Computed values

Formula, Symmetry, System, Method, Density of states within about 0.2 eV of the Fermi energy [states/eV per atom]
Ir2PdLi3, Cmmm, on the lattice of Ir2PdZn3, MS0, 0.836